Task: estimate the DFT-r2SCAN result for one Ru interstitial in carbon-doped oxide (SiCOH) with one in four bridges being CH$_2$ (net charge -1, mean of per-cell minimum-energy sites) (remark: the glass is a bond-switching model).
Answer: Q$_B$(Ru) 0.17 e and net magnetic moment (spin) 1 Bohr magnetons

Q: What does scalar-relativistic LDA give for the isolated neutral O–Xe diatomic system (lowest state found, impact parameter b = 0, vs. E$_{cm}$) (remark: not checked against measurements)?
A: The distance of closest approach at 1 eV is 1.569 Å, the distance of closest approach at 3 eV is 1.484 Å, the distance of closest approach at 10 eV is 1.334 Å, the distance of closest approach at 30 eV is 1.156 Å, the distance of closest approach at 100 eV is 0.930 Å and the distance of closest approach at 300 eV is 0.698 Å.

Q: What does harmonic transition-state theory on RPBE//rev-vdW-DF2 give for the reaction cyclo[CH$_2$CH$_2$CH$_2$CHCH]* → cyclo[CH$_2$CH$_2$CHCHCH]* + H* on Si-terminated Mo$_3$Si(110) (remark: the reactant is unbound in this method, so this means little)?
A: The log10 of the forward rate constant in s⁻¹ at 200 °C is 5.3, the log10 of the forward rate constant in s⁻¹ at 300 °C is 6.7 and the log10 of the forward rate constant in s⁻¹ at 400 °C is 7.7.

Q: What does DD-r2SCAN give for N on O's site in InGaZnO4 [P2/m] (with its cations ordered, on the O site with 3 In + 1 Zn neighbours at a mean 2.12 Å, net spin 0 μB at charge +5 and 1 μB at charge +4) (remark: it has rearranged away from the named sites; an unsure charge correction; such barriers missed their lab check, and real ones can be far lower)?
A: The ΔE$_b$ for e⁻ capture (Marcus), initial charge state +5 is 0.54 eV, the E$_b$,p (classical, CC diagram, q = +4 before capture) is 0.16 eV and the Marcus activation energy for hole capture by the defect in charge state +4 is 0.16 eV.

Q: What does optB88-vdW//r2SCAN+rVV10 give for tetrakis(dimethylamido)hafnium adsorbed on a full inhibitor layer of dichlorodimethylsilane (bound by SiMe2Cl2 + H* → SiC2H6Cl* + HCl; 2.8 per nm²), less one molecule per cell, on amorphous SiO2 with 4.1 OH per nm² (1.45 nm² cell) (remark: not checked against measurements; one patch of a glass that a learned potential made; the slab has a lower form)?
A: The molecular ΔE$_{ads}$ (negative for binding) is -1.09 eV.

Task: estimate the DFT-HSE06 result for the vacancy–carbon complex (VAl–CAl) in α-Al$_2$O$_3$ [R$\bar{3}$c] (charge +2, spin 2, about C1 symmetry, nucleus: O with 4 Al at 1.87 to 1.99 Å, 6.24 Å from the atom with the most spin) (remark: the ground state is unsure).
Answer: local p-channel spin population (PAW-sphere projection) 0.117 electrons

Task: estimate the RPBE//r2SCAN+rVV10 result for the reaction Zr* + 4 F* + 4 HCl(g) → Zr vacancy + ZrCl4(g) + 4 HF(g) at a top Zr atom (originally bonded to 6 F) on β-ZrF$_4$(100) slab (lateral cell area of 1.54 nm²) (remark: r2SCAN+rVV10 missed its lab check on which materials etch).
Answer: energy change of the overall reaction per etched atom 1.62 eV

Q: What does DLPNO-CCSD(T)/CBS//B3LYP-D4 plus ωB97M-V/SMD solvation give for the aqueous cleavage of the B-O bond of B(OH)2-OPO(OH)2 (a cluster model of borophosphosilicate glass) by water (3 additional explicit water molecules, pure water, associative mechanism) (remark: this method missed its lab check)?
A: The Gibbs free energy of the reactant complex relative to the separated reactants at 25 °C is -7.4 kJ/mol, the ΔG of TS1 for B-O bond formation at 25 °C with respect to the separate reactants is 15.2 kJ/mol, the Gibbs free energy of the first intermediate (adduct) relative to the separated reactants at 25 °C is 8.3 kJ/mol, the second-intermediate free energy referenced to the free reactants (adduct, 25 °C) is 13.5 kJ/mol, the Gibbs free energy of TS3 (B-O bond cleavage) relative to the separated reactants at 25 °C is 15.0 kJ/mol and the G$_{rel}$ of the product complex (25 °C, reference: infinitely separated reactants) is -22.8 kJ/mol.